{"formula": "AuCuRhZn", "sg": "F4̄3m", "xc": "HSE12s", "density of states within about 0.2 eV of the Fermi level [states/eV per atom]": 0.146}
{"formula": "InAlPAs", "sg": "Pmm2", "case": "neutral As-on-In antisite (next to 2 As and 2 P), 32-atom cell, from the pure elements", "xc": "LDA", "remark": "doubtful: it includes the strain energy of another functional's geometry", "defect formation energy [eV]": 1.84}
{"formula": "Au₂SiTe₄", "case": "(101) film, ~10 Å thick, indexed on the ordered crystal's axes, outermost Te replaced by S", "xc": "r2SCAN", "density of states within about 0.2 eV of the Fermi level [states/eV per atom]": 0.490}
{"formula": "Mg2Nb2O7", "sg": "C2/m", "xc": "SevenNet-0 (machine-learned potential)", "remark": "without LO-TO splitting", "top optical phonon [cm-1]": 891}